Calculated properties

Compound; Symmetry; System; Functional; Remark; Result
t-ZrO2; -; Al_Zr defect, using elemental reference phases for the atomic chemical potentials; HSE06 hybrid DFT; "a hybrid suits this metal reservoir poorly; not checked against measurements"; formation energy (charge +3, Fermi level at VBM) -0.15 eV
Al7 N8 Sc1; Cm; Si_i defect, atomically ordered alloy, growth limit most favourable to defect formation, silicon chemical potential of 0 eV measured from the element; r²SCAN with HSE06 band edges; "a lower state may be missing; not checked against measurements"; formation energy (charge 0, Fermi level at VBM) 7.60 eV
cubic Sc2O3; -; K_Sc defect, Wyckoff 8a site with 6 O neighbours, mean distance 2.12 Å, under the most favourable growth conditions, Δμ_K = -1.91 eV and Δμ_Sc = -8.01 eV relative to the elemental phases; r²SCAN with HSE06 band edges; "not converged with the cell's size; not checked against measurements"; "formation energy (charge -2, Fermi level at VBM) 6.96 eV; formation energy ΔEf with the Fermi level at the center of the bandgap 1.26 eV"
ZrSiO4; I41/amd; interstitial P, in the growth that favours it most, with chemical potentials relative to the elements of 0 eV for P; r²SCAN with HSE06 band edges; "a lower state may be missing; an unsure finite-size correction; not checked against measurements"; "formation energy (charge +4, Fermi level at VBM) -6.49 eV; formation energy (charge +3, Fermi level at VBM) -4.34 eV; formation energy (charge -5, Fermi level at VBM) 34.72 eV; formation energy ΔEf with the Fermi level at the center of the bandgap 5.33 eV"
O3 Pb1 Zr1; Pbam; S_O defect, on the Wyckoff 4f site (2 Zr neighbours, mean 2.05 Å), under the most favourable growth conditions, Δμ_S = -0.92 eV and Δμ_O = -2.09 eV; r²SCAN with HSE06 band edges; "an unsure finite-size correction; a lower state may be missing; not checked against measurements"; formation energy (charge +6, Fermi level at VBM) -4.16 eV
Al1 Ga1 Sb2; P-4m2; Rh_Ga defect, ordered alloy, at the chemical-potential limit that minimizes the defect formation energy, μ_Rh = -1.83 eV and μ_Ga = -0.41 eV referenced to the elements; r²SCAN+rVV10 with HSE06 band edges; not checked against measurements; "formation energy (charge -1, Fermi level at VBM) 3.82 eV; formation energy (charge -2, Fermi level at VBM) 4.92 eV; formation energy (charge -3, Fermi level at VBM) 6.57 eV"
diamond-cubic Ge; Fd-3m; Ti on Ge's site, in the growth that favours it most, with chemical potentials relative to the elements of -1.34 eV for Ti and 0 eV for Ge; r²SCAN with HSE06 band edges; "an unsure finite-size correction; the defect may not keep this charge in a larger cell; not checked against measurements"; "formation energy (charge -2, Fermi level at VBM) 4.38 eV; formation energy (charge -3, Fermi level at VBM) 5.77 eV"
cristobalite-like GeSe2; I-42d; Ni on Ge's site, in the growth that favours it most, with chemical potentials relative to the elements of -0.5 eV for Ni and -0.33 eV for Ge; r²SCAN+rVV10 with HSE06 band edges; not checked against measurements; "formation energy (charge +1, Fermi level at VBM) 1.56 eV; formation energy (charge 0, Fermi level at VBM) 1.75 eV; formation energy (charge -1, Fermi level at VBM) 2.52 eV; formation energy (charge -2, Fermi level at VBM) 4.06 eV; formation energy (charge -3, Fermi level at VBM) 6.80 eV; formation energy ΔEf with the Fermi level at the center of the bandgap 1.33 eV"
Hf1 O4 Zr1; Cmmm; Ag_Hf defect, optimal growth conditions for doping, Ag at 0 eV and Hf at -9.21 eV on a chemical-potential scale where the pure elements are 0; r²SCAN with HSE06 band edges; "the host itself is unstable; the chemical potentials are unsure; not checked against measurements"; "formation energy (charge +1, Fermi level at VBM) 2.96 eV; formation energy (charge 0, Fermi level at VBM) 3.89 eV; formation energy (charge -1, Fermi level at VBM) 5.07 eV; formation energy (charge -2, Fermi level at VBM) 6.95 eV; formation energy (charge -3, Fermi level at VBM) 9.58 eV; formation energy ΔEf with the Fermi level at the center of the bandgap 1.64 eV"
N5 Ta3; Cmcm; Pb_Ta defect, Wyckoff position 8f, coordinated by 6 N at 2.09 Å on average, μ_Pb − μ_Pb(element) = 0 eV and μ_Ta − μ_Ta(element) = -1.68 eV; r²SCAN with HSE06 band edges; not checked against measurements; "formation energy (charge +3, Fermi level at VBM) 3.43 eV; formation energy (charge +2, Fermi level at VBM) 4.75 eV; formation energy (charge -1, Fermi level at VBM) 7.25 eV; formation energy (charge -2, Fermi level at VBM) 9.46 eV; formation energy (charge -3, Fermi level at VBM) 11.51 eV; formation energy ΔEf with the Fermi level at the center of the bandgap 6.12 eV"
Te1 Zn1; -; Gd_Zn defect, optimal growth conditions for doping, Gd at -2.63 eV and Zn at -0.03 eV on a chemical-potential scale where the pure elements are 0; r²SCAN+rVV10 with HSE06 band edges; "the guest's 4f shell is frozen; not checked against measurements"; "formation energy (charge +1, Fermi level at VBM) 0.72 eV; formation energy (charge -1, Fermi level at VBM) 4.74 eV; formation energy (charge -2, Fermi level at VBM) 7.56 eV; formation energy (charge -3, Fermi level at VBM) 10.00 eV; formation energy ΔEf with the Fermi level at the center of the bandgap 1.89 eV"
Al3 In1 P4; P-43m; Ta_Al defect, ordered alloy, at the chemical-potential limit that minimizes the defect formation energy, μ_Ta = -1.29 eV and μ_Al = -0.74 eV referenced to the elements; r²SCAN with HSE06 band edges; not checked against measurements; "formation energy (charge +2, Fermi level at VBM) 0.94 eV; formation energy (charge +1, Fermi level at VBM) 1.64 eV; formation energy (charge 0, Fermi level at VBM) 3.01 eV; formation energy (charge -1, Fermi level at VBM) 5.49 eV; formation energy (charge -2, Fermi level at VBM) 8.48 eV; formation energy ΔEf with the Fermi level at the center of the bandgap 2.84 eV"
Al1 Ga3 P4; P-43m; H_i defect, atomically ordered alloy, growth limit most favourable to defect formation, hydrogen chemical potential of -0.71 eV measured from the element; r²SCAN with HSE06 band edges; "a lower state may be missing; not checked against measurements"; "formation energy (charge +1, Fermi level at VBM) 1.05 eV; formation energy (charge 0, Fermi level at VBM) 2.85 eV; formation energy (charge -1, Fermi level at VBM) 3.63 eV; formation energy ΔEf with the Fermi level at the center of the bandgap 2.19 eV"
bixbyite Y2O3; -; Mn_i defect, using elemental reference phases for the atomic chemical potentials; HSE06 hybrid DFT; "a lower state may be missing; a hybrid suits this metal reservoir poorly; not checked against measurements"; "formation energy (charge 0, Fermi level at VBM) 4.44 eV; formation energy (charge -1, Fermi level at VBM) 9.53 eV"
Al3 Ga1 P4; P-43m; Mn_Ga defect, ordered alloy, at the chemical-potential limit that minimizes the defect formation energy, μ_Mn = -0.71 eV and μ_Ga = -0.54 eV referenced to the elements; r²SCAN with HSE06 band edges; not checked against measurements; "formation energy (charge +2, Fermi level at VBM) 1.03 eV; formation energy (charge +1, Fermi level at VBM) 0.86 eV; formation energy (charge 0, Fermi level at VBM) 1.26 eV; formation energy (charge -1, Fermi level at VBM) 2.02 eV; formation energy ΔEf with the Fermi level at the center of the bandgap 0.86 eV"
monoclinic As2Se3; -; Pt_As defect, Wyckoff site 4e with 3 Se neighbors at an average distance of 2.42 Å, under the growth conditions most favorable to the defect, Δμ_Pt = -1.24 eV and Δμ_As = -0.28 eV relative to the elemental phases; r²SCAN+rVV10 with HSE06 band edges; not checked against measurements; "formation energy (charge +3, Fermi level at VBM) 2.03 eV; formation energy (charge +1, Fermi level at VBM) 1.43 eV; formation energy (charge 0, Fermi level at VBM) 1.98 eV; formation energy (charge -1, Fermi level at VBM) 3.21 eV; formation energy (charge -2, Fermi level at VBM) 4.80 eV; formation energy (charge -3, Fermi level at VBM) 6.30 eV"
Al4 As1 Sb3; P-43m; Cu_i defect, atomically ordered alloy, growth limit most favourable to defect formation, copper chemical potential of -0.11 eV measured from the element; r²SCAN+rVV10 with HSE06 band edges; "a lower state may be missing; not checked against measurements"; "formation energy (charge +1, Fermi level at VBM) 0.56 eV; formation energy (charge 0, Fermi level at VBM) 1.86 eV; formation energy (charge -1, Fermi level at VBM) 3.42 eV; formation energy ΔEf with the Fermi level at the center of the bandgap 1.27 eV"
zinc-blende ZnS; F-43m; P on S's site, in the growth that favours it most, with chemical potentials relative to the elements of -0.4 eV for P and -1.77 eV for S; r²SCAN with HSE06 band edges + a polaron self-interaction correction; not checked against measurements; formation energy (charge 0, Fermi level at VBM) 1.19 eV
Mg1 Se2 Zn1; P-4m2; H_i defect, atomically ordered alloy, growth limit most favourable to defect formation, hydrogen chemical potential of -0.71 eV measured from the element; r²SCAN+rVV10 with HSE06 band edges; "a lower state may be missing; not checked against measurements"; "formation energy (charge +1, Fermi level at VBM) 0.41 eV; formation energy (charge -1, Fermi level at VBM) 3.93 eV; formation energy ΔEf with the Fermi level at the center of the bandgap 1.89 eV"
Ge4 S3 Se1; P-1; Nb_Ge defect, ordered alloy phase, Wyckoff 2i, CN = 3 (S), d_avg = 2.44 Å, growth giving the lowest defect E_f, element-referenced chemical potentials Nb: -2.6 eV, Ge: 0 eV; r²SCAN+rVV10 with HSE06 band edges; "the defect may not keep this charge in a larger cell; not checked against measurements"; "formation energy (charge +3, Fermi level at VBM) 1.97 eV; formation energy (charge -3, Fermi level at VBM) 6.70 eV"
Bi1 Sb1 Te3; P2/m; Ag_i defect, atomically ordered alloy, growth limit most favourable to defect formation, silver chemical potential of -0.01 eV measured from the element; r²SCAN+rVV10 with HSE06 band edges + a hydrogenic model with r²SCAN's band mass; "an unsure finite-size correction; a lower state may be missing; not checked against measurements"; formation energy (charge 0, Fermi level at VBM) 0.76 eV
zeta-Nb2O5; -; Au_Nb defect, optimal growth conditions for doping, Au at 0 eV and Nb at -7.36 eV on a chemical-potential scale where the pure elements are 0; r²SCAN with HSE06 band edges; not checked against measurements; "formation energy (charge +4, Fermi level at VBM) 0.29 eV; formation energy (charge +3, Fermi level at VBM) 0.87 eV; formation energy (charge +2, Fermi level at VBM) 2.13 eV; formation energy (charge +1, Fermi level at VBM) 3.29 eV; formation energy (charge 0, Fermi level at VBM) 4.43 eV; formation energy (charge -1, Fermi level at VBM) 6.69 eV"
wurtzite CdSe; -; Pb_Cd defect, optimal growth conditions for doping, Pb at -1.33 eV and Cd at -1.45 eV on a chemical-potential scale where the pure elements are 0; r²SCAN+rVV10 with HSE06 band edges; not checked against measurements; "formation energy (charge +2, Fermi level at VBM) 0.06 eV; formation energy (charge +1, Fermi level at VBM) 0.21 eV; formation energy (charge 0, Fermi level at VBM) 0.86 eV; formation energy ΔEf with the Fermi level at the center of the bandgap 0.86 eV"
orthorhombic Sb2Se3; Pnma; Sn_Sb defect, Wyckoff position 4c, coordinated by 5 Se at an average distance of 2.84 Å, most favourable growth conditions, Δμ_Sn = -0.58 eV and Δμ_Sb = -0.16 eV relative to the elemental phases; r²SCAN+rVV10 with HSE06 band edges; not checked against measurements; "formation energy (charge -1, Fermi level at VBM) 0.98 eV; formation energy ΔEf with the Fermi level at the center of the bandgap 0.27 eV"
InAl3As4; P-43m; Cl on As's site, an ordered alloy, in the growth that favours it most, with chemical potentials relative to the elements of -2.24 eV for Cl and -0.78 eV for As; r²SCAN with HSE06 band edges; "the defect may not keep this charge in a larger cell; not checked against measurements"; formation energy (charge -1, Fermi level at VBM) 4.98 eV
Ge4 S1 Se3; P-1; Ti_i defect, ordered structure, atoms exchanged with the bulk elements; HSE06 hybrid DFT; "a lower state may be missing; a hybrid suits this metal reservoir poorly; not checked against measurements"; "formation energy (charge -1, Fermi level at VBM) 1.53 eV; formation energy (charge -2, Fermi level at VBM) 2.99 eV"
wurtzite BeO; -; Au_i defect, dopant-favourable growth limit, μ_Au − μ_Au(elemental) = 0 eV; r²SCAN with HSE06 band edges; "a lower state may be missing; an unsure finite-size correction; not checked against measurements"; "formation energy (charge +4, Fermi level at VBM) 4.57 eV; formation energy (charge +3, Fermi level at VBM) 4.76 eV; formation energy (charge +2, Fermi level at VBM) 5.77 eV"
MgZnO2; Pmc21; P on O's site, an ordered alloy, on the 2a site with 2 Mg + 2 Zn neighbours at a mean 1.98 Å, in the growth that favours it most, with chemical potentials relative to the elements of -1.41 eV for P and -3.28 eV for O; r²SCAN with HSE06 band edges; "the host itself is unstable; the chemical potentials are unsure; an unsure finite-size correction; not checked against measurements"; "formation energy (charge +6, Fermi level at VBM) -4.29 eV; formation energy (charge +5, Fermi level at VBM) -4.62 eV; formation energy (charge +4, Fermi level at VBM) -2.43 eV; formation energy (charge +3, Fermi level at VBM) -1.10 eV"
Al2 As1 Sb1; P-4m2; C_Sb defect, ordered alloy, at the chemical-potential limit that minimizes the defect formation energy, μ_C = 0 eV and μ_Sb = -0.09 eV referenced to the elements; r²SCAN+rVV10 with HSE06 band edges + a hydrogenic model with r²SCAN's band mass; not checked against measurements; formation energy (charge 0, Fermi level at VBM) 1.88 eV
GaAl7N8; Cm; C on N's site, an ordered alloy, on the 2a site with 3 Al + 1 Ga neighbours at a mean 1.91 Å, in the growth that favours it most, with chemical potentials relative to the elements of 0 eV for C and -1.3 eV for N; r²SCAN with HSE06 band edges; "an unsure finite-size correction; not checked against measurements"; formation energy (charge +3, Fermi level at VBM) 2.67 eV
Al1 In1 P2; P-4m2; Zr_In defect, optimal growth conditions for doping, Zr at -2.99 eV and In at -0.62 eV on a chemical-potential scale where the pure elements are 0; r²SCAN with HSE06 band edges + a polaron self-interaction correction; not checked against measurements; formation energy (charge 0, Fermi level at VBM) 2.44 eV
luzonite Ga3AlAs4; -; Pb_Al defect, ordered alloy, at the chemical-potential limit that minimizes the defect formation energy, μ_Pb = -0.18 eV and μ_Al = -1.24 eV referenced to the elements; r²SCAN with HSE06 band edges; not checked against measurements; "formation energy (charge +1, Fermi level at VBM) 0.14 eV; formation energy (charge 0, Fermi level at VBM) 1.49 eV; formation energy (charge -1, Fermi level at VBM) 3.21 eV; formation energy ΔEf with the Fermi level at the center of the bandgap 0.97 eV"